| crystal | space group | functional | remark | result |
|---|---|---|---|---|
| BKO2 | C2/m, #12 | MVS | doubtful | hole mass (harmonic mean over directions) 2.988 m_e |
| CGa4O4 | Cmc21, #36 | GGA-PBEsol | doubtful | hole mass (harmonic mean over directions) 0.791 m_e |
| Cd3Zn3S4Se2 | P3m1 | WC | - | hole mass (harmonic mean over directions) 0.305 m_e |
| Mg3Ta2O8 (magnesium tantalum oxide) | R-3m, #166 | GGA-PBEsol | doubtful | hole mass (harmonic mean over directions) 2.427 m_e |
| CaINSr | P-3m1, #164 | TM | doubtful | hole mass (harmonic mean over directions) 3.803 m_e |
| Cd4MgS2Te3 | Cm, #8 | LDA | - | hole mass (harmonic mean over directions) 0.202 m_e |
| Ba4ISbTe2 | I4/mmm, #139 | r²SCAN | - | hole mass (harmonic mean over directions) 0.441 m_e |
| HgMg5S2Te4 | P3m1, #156 | LDA | - | hole mass (harmonic mean over directions) 0.231 m_e |
| PbMgS2 (lead magnesium sulfide) | C2/m, #12 | r2SCAN+rVV10+SOC | - | hole mass (harmonic mean over directions) 0.319 m_e |
| Mg5OSe4 | I-4m2, #119 | r²SCAN | - | hole mass (harmonic mean over directions) 1.526 m_e |
| ScGaF6 (scandium gallium fluoride) | Fm-3m, #225 | HSE | doubtful | hole mass (harmonic mean over directions) 2.968 m_e |
| BaSrAuAs (barium strontium gold arsenide) | F-43m, #216 | GGA-PBEsol | - | hole mass (harmonic mean over directions) 0.221 m_e; shear modulus (Hill average) 24.99 GPa; Young's modulus (Hill average) 63.17 GPa; elastic constant C11 88.77 GPa; elastic constant C12 22.49 GPa |
| Al2La2S3Se | Pm, #6 | r²SCAN | doubtful | hole mass (harmonic mean over directions) 0.945 m_e |
| Ba2CdF6 (barium cadmium fluoride) | Immm, #71 | MS0 | doubtful | hole mass (harmonic mean over directions) 4.834 m_e |
| Ba6SSe3Te2 | C2/m | GGA-PBEsol | - | hole mass (harmonic mean over directions) 0.440 m_e; shear modulus (Hill average) 21.16 GPa; Young's modulus (Hill average) 53.44 GPa; Poisson's ratio (Hill average) 0.263; longitudinal speed of sound in a polycrystal 3.598 km/s; transverse speed of sound in a polycrystal 2.042 km/s |
| Hg2Mg4SeTe5 | P3m1, #156 | r²SCAN | doubtful: the gap is so narrow that the bands may be inverted | hole mass (harmonic mean over directions) 0.245 m_e |
| BiO4Rb2Sb | C2, #5 | r2SCAN+D3(BJ) | - | hole mass (harmonic mean over directions) 2.095 m_e; highest zone-centre vibration of the computed cell 612.6 cm⁻¹; energy of mixing from RbSbO2 and RbBiO2 in the C2/c structure -0.320 meV/atom |
| MgHf2O5 (magnesium hafnium oxide) | Cmcm, #63 | r²SCAN | doubtful | hole mass (harmonic mean over directions) 1.060 m_e |
| InSiS3 | C2/m | LDA | doubtful | hole mass (harmonic mean over directions) 0.764 m_e |
| MgHg4S5 | I-4m2 | r2SCAN+D3(BJ) | - | hole mass (harmonic mean over directions) 0.178 m_e |
| YBiOS2 | Ima2 | GGA-PBEsol | - | hole mass (harmonic mean over directions) 0.480 m_e; shear modulus (Hill average) 33.16 GPa; Young's modulus (Hill average) 87.17 GPa; highest zone-centre vibration of the computed cell 523.2 cm⁻¹; Poisson's ratio (Hill average) 0.314; longitudinal speed of sound in a polycrystal 4.422 km/s |
| Cd3Zn4Se7 (cadmium zinc selenide) | R3m, #160 | LDA | - | hole mass (harmonic mean over directions) 0.207 m_e |
| Cd2HgSSeTe2Zn | Pmm2, #25 | r2SCAN+D3(BJ)+SOC | - | hole mass (harmonic mean over directions) 0.133 m_e; energy of mixing from Cd2HgZnSe3S and Cd2HgZnTe3S in the Pmm2 structure 15.57 meV/atom |
| Br4Cl2Cs3Rb3 | C2, #5 | r²SCAN | doubtful | hole mass (harmonic mean over directions) 2.003 m_e |